Simulation summary

Crystal  Case  Theory  Remark  Reaction energy per added molecule (from 0 to 0.6 per nm²) [eV]
(110)-oriented Mo with a (2×1) superstructure of O in threefold hollows (one O per two surface Mo atoms)  inhibitor layer of aniline (bound by aniline → C6H6N* + ½ H2), in-plane cell area 1.82 nm²  r2SCAN+rVV10  this method missed its lab check on layers' densities and losses  -1.37